At the r²SCAN+rVV10 level, a C atom (in C5HF6O2; bonded to 3 F and C; one of 2 alike) of reacted hexafluoroacetylacetone (enol) (split into C5HF6O2 (on Sn) and H (on O)) on bare rutile SnO2(110) (coverage 0.78 per nm²) (remark: other products may be lower) shows a smallest bonded C–F distance of 1.33 Å, a maximum C–F bond length of 1.35 Å, a bond length d(C-C) of 1.54 Å and a height above the topmost non-hydrogen atom of the adsorbate-free surface of 2.4 Å. According to transition-state theory on r²SCAN+rVV10, a single Y adatom on uncoated AlN(10-10) (remark: this method missed its lab check on barriers) has a rate constant k_hop(25 °C) per path, second easiest direction of 4.4e-33 s⁻¹, a rate constant k_hop(100 °C) per path, second easiest direction of 5.9e-24 s⁻¹, a rate constant k_hop(250 °C) per path, second easiest direction of 1.5e-13 s⁻¹ and a rate constant k_hop(400 °C) per path, second easiest direction of 8.8e-08 s⁻¹.